Computed values

HSE06 (relaxed in HSE06) run on substitutional F on the O site in amorphous Ga-Zn-O (Ga:Zn = 5:1), O site, first coordination shell in the undefected structure: 3 Ga at 1.84, 1.88, 1.90 Å (remark: a learned potential made the glass; not checked against measurements; one site in one model; includes a lasting rearrangement of the glass) finished: transition level (-1/+1) below Ec = -0.02 eV
HSE06 on r²SCAN geometries run on a-In–Ga–Zn–O with cation ratio In:Ga:Zn = 5:1:6, Zn atom (bonded to 5 O; 3.90 Å from the defect) at an O vacancy (charge 0; the missing O was bonded to 2 In and 2 Zn; nearest metals In at 1.6 Å, In at 1.9 Å, Zn at 2.3 Å, Zn at 2.7 Å and Zn at 2.9 Å) (remark: such values missed their lab check; a learned potential made the glass; the sign means little, as η is near 1) finished: ⁶⁷Zn quadrupolar coupling constant C_Q = -14.2 MHz
LC-ωPBE-D3(BJ)/SMD//B3LYP-D4 run on HF-mediated Si–Ge bond scission in the SiGe model cluster Si(GeH₃)(OH)₂-GeH₃ in water, associative pathway, 2 additional explicit waters, etchant concentration 1 mol/L (remark: this method missed its lab check) finished: relative Gibbs energy of the pre-reactive complex (25 °C, separated reactants as zero) = 21.2 kJ mol⁻¹, Gibbs activation energy ΔG‡ of TS1 measured from the separate reactants (2 H transfers with formation of the Si-F bond, 25 °C) = 65.0 kJ mol⁻¹, ΔG of the first intermediate (adduct) vs. separated reactants at 25 °C = 58.2 kJ mol⁻¹, Gibbs free energy of TS2 (Si–Ge bond cleavage) relative to the separated reactants at 25 °C = 86.8 kJ mol⁻¹, G(INT2) − G(separated reactants) at 25 °C (bond broken, new group on the center) = 79.6 kJ mol⁻¹, relative Gibbs energy of the post-reaction complex (25 °C, separated reactants as zero) = -86.7 kJ mol⁻¹
r²SCAN-D4/SMD//B3LYP-D4 with no outer waters run on aqueous conversion of [Ir(C3H2O4)(H2O)4]⁺ (octahedral, singlet, ligand bound by 2 carboxyl O) to [Ir(C3H3O4)(OH)(H2O)4]⁺ (octahedral, singlet, ligand bound by 1 carboxyl O, protonated at carboxyl O), balanced by liquid water; ligand, in any protonation state: malonate (remark: not checked against measurements) finished: standard Gibbs energy change (ΔG°, 25 °C) = 23.9 kJ mol⁻¹